DFT results

magnesium antimonate (P-42_1m, #113) by MACE-MPA-0 (machine-learned potential) -> θD from elastic constants 529.9 K
B1 gallium(III) arsenide by GFN1-xTB (tight binding) -> θD from elastic constants 239.6 K; vs experiment: GaAs (cubic, F-43m): Debye temperature = 344 K
zinc-blende CuCl (F-43m), started as R3m by CHGNet 0.3.0 (machine-learned potential) -> θD from elastic constants 142.9 K; vs experiment: Debye temperature = 240 K (sphalerite, 300 K)
PbWSe4 (I4_1/a, #88) by r2SCAN+rVV10 -> θD from elastic constants 118.5 K